{"formula": "L21 AlCo2Ta", "case": "Nb_{Co}, 1 in every 16 substituted", "xc": "PBEsol", "DOS within ~0.4 eV of EF [states/eV per atom]": 0.630, "spin polarisation near the Fermi level [%]": 4.48, "total magnetization of the cell [Bohr magnetons]": 11.36, "max. atomic spin moment ms [Bohr magnetons]": 0.931}
{"formula": "AlNiS2", "sg": "I-42d", "case": "(110) face, 5.5 Å thin film", "xc": "LDA", "remark": "doubtful: it includes the strain energy of another functional's geometry", "E_surf [J m⁻²]": 0.74}
{"formula": "Ag2AlBa", "sg": "R-3m", "case": "(11-20) face, 11.4 Å thin film", "xc": "HISS+SOC", "DOS within ~0.2 eV of EF [states/eV per atom]": 0.625}
{"formula": "Ca2PdAu", "sg": "Fm-3m", "case": "(110) surface, 7.5 Å film", "xc": "HSE06", "computed bandgap [eV]": 0.00}
{"formula": "Al2MnPd", "sg": "P4/mmm", "case": "Al_{Mn} (q = 0), 32-atom supercell, referenced to the pure elements", "xc": "r²SCAN", "defect formation enthalpy ΔHf [eV]": 0.62}
{"formula": "Co4CuAl5", "sg": "P4/mmm", "case": "(101) surface, 11.1 Å film", "xc": "PBEsol", "E_surf [J m⁻²]": 2.81}
{"formula": "P2ScZr", "sg": "R-3m", "case": "Ti_{Zr}, 1 in every 7 substituted", "xc": "PBEsol", "ΔE_sub [eV]": 0.74}
{"formula": "Cr5V4", "sg": "I4/mmm", "case": "(110) face, 12.2 Å thin film", "xc": "HISS", "computed bandgap [eV]": 0.00}